Simulation summary

Crystal	System	Theory	Remark	ΔγGB (specific resistance change from the clean GB) [fΩ m²]	AR [fΩ m²]	Mean electron reflectance [%]	Landauer–Büttiker conductance per unit area [×10¹⁵ S/m²]
Ni at the bcc Mo Σ5(001) twist boundary	on Mo sites, solute coverage 2.01 atoms/nm²	LAK + Landauer transport	the same calculation in r2SCAN missed its lab check on pure metals' clean boundaries; may not be converged	-0.080	1.10	56.9	0.5151